Formula; Space group; System; Functional; Remark; E_f [eV]
ZnTlGaO4; R3m, rhombohedral; neutral thallium antisite on the gallium site, vs. pure elements, 28 atoms/cell; RPBE; -; 3.57
SnGeO4; Cmmm, orthorhombic; neutral germanium antisite on the tin site, vs. pure elements, 24 atoms/cell; optB88-vdW; doubtful: it includes the strain energy of another functional's geometry; 0.05
CuPt-ordered InGaSb2; R3m, rhombohedral; neutral antimony antisite on the gallium site, vs. pure elements, 28 atoms/cell; DFT-PBEsol; -; 1.33
TaW5Mo2; Pm, monoclinic; neutral vacant tungsten site (next to 2 Mo, 2 Ta and 4 W), vs. pure elements, 32 atoms/cell; MACE-MPA-0 (machine-learned potential); -; 3.67